Simulation summary

According to r2SCAN, Al2Mg3Pb10S15 (No. 8) (far configuration) (remark: doubtful: it includes the strain energy of another functional's geometry) has an interaction energy of the pair (negative for attraction) of -0.105 eV.